6R-TaS2 (space group R3m), Te substituting for S (site 1 of 4), 1 in 16 by r²SCAN+D3(BJ) (remark: doubtful: the cells may differ in a second way, such as a distortion that only some of them made, so their differences needn't come from the stated change) -> density of states within about 0.4 eV of the Fermi level 0.480 states/eV per atom
GaAl6P3As4 (space group No. 2), neutral antisite Ga on the Al sublattice (next to 1 As and 5 P), 28-atom cell by DFT-r2SCAN -> density of states within about 0.4 eV of the Fermi level 0.342 states/eV per atom
Y2Au3Al4Sn (space group No. 21), Ga substitutional on Al (site 1 of 3), 1 in 12 by DFT-HSE06 -> density of states within about 0.4 eV of the Fermi level 0.255 states/eV per atom
Heusler ZrAu2In, neutral O in an interstitial position, 32-atom cell by DFT-PBEsol -> density of states within about 0.4 eV of the Fermi level 0.390 states/eV per atom